Calculated properties

optB86b-vdW on r2SCAN geometries run on Ti₂CN (I4₁/amd), migration of the Si_Ti–V_Ti pair, an ordered alloy (remark: not checked against measurements) finished: vacancy–solute binding energy, positive for attraction = 0.32 eV
optB86b-vdW on r2SCAN geometries run on RuTi (Pm3̄m), vacancy-assisted aluminum migration, on Ru's site, paired with a vacancy of Ru (remark: not checked against measurements; a structure wasn't relaxed in its final electronic state) finished: vacancy–solute binding energy, positive for attraction = 0.02 eV
r2SCAN run on TiN (Fm3̄m), vacancy-assisted copper migration, on N's site, paired with a vacancy of N (remark: not checked against measurements) finished: vacancy–solute binding energy, positive for attraction = 0.03 eV
optB86b-vdW on r2SCAN geometries run on CoSi2 (Fm-3m), Mo migration by the vacancy mechanism, on Co's site, paired with a vacancy of Co (remark: not checked against measurements; a structure wasn't relaxed in its final electronic state) finished: vacancy–solute binding energy, positive for attraction = 0.85 eV
RPBE on r2SCAN geometries run on Mo₂N (I4₁/amd), vacancy-assisted silver migration, on Mo's site, paired with a vacancy of Mo (remark: not checked against measurements; the host's order may not be its lowest; the perfect host can distort, which makes this less sure; the ideal crystal is unstable in this method; may not be converged with the cell's size) finished: vacancy–solute binding energy, positive for attraction = 0.45 eV
optB86b-vdW on r2SCAN geometries run on NiAl (Pm3̄m), vacancy-assisted copper migration, on Ni's site, paired with a vacancy of Ni (remark: not checked against measurements) finished: vacancy–solute binding energy, positive for attraction = 0.02 eV
PBEsol on r2SCAN geometries run on HfN (Fm3̄m), vacancy-assisted cobalt migration, on N's site, paired with a vacancy of N (remark: not checked against measurements) finished: vacancy–solute binding energy, positive for attraction = 0.09 eV
RPBE on r2SCAN geometries run on TiAl3 (I4/mmm), Ag migration by the vacancy mechanism, on Al's site, paired with a vacancy of Al (remark: not checked against measurements; the host rearranges differently round the pair and the lone vacancy) finished: vacancy–solute binding energy, positive for attraction = 0.26 eV